First-principles data

[B3LYP-D4/C-PCM with 12 explicit outer waters] aqueous-phase [Sn(C2H6O7P2)(H2O)2], seesaw, singlet, ligand bound by 2 phosphoryl O, protonated at alcohol O and phosphoryl O ×2; ligand, in any protonation state: 1-hydroxyethane-1,1-diphosphonate: average Sn–O(phosphoryl) bond length = 2.182 Å, mean Sn–O(H2O) bond length = 2.503 Å, H-bond count with outer waters (solute as donor) = 5, hydrogen-bond number N_HB (donor: outer waters, acceptor: solute) = 8
[B3LYP-D4/C-PCM with 12 explicit outer waters] aqueous-phase [Sn(C2H6O7P2)(OH)2(H2O)2], octahedral, singlet, ligand bound by 2 phosphoryl O, protonated at alcohol O and phosphoryl O ×2; ligand, in any protonation state: 1-hydroxyethane-1,1-diphosphonate: average Sn–O(phosphoryl) bond length = 2.096 Å, mean Sn–OH bond distance = 2.040 Å, mean Sn–O(H2O) bond length = 2.131 Å, H-bond count with outer waters (solute as donor) = 5, hydrogen-bond number N_HB (donor: outer waters, acceptor: solute) = 7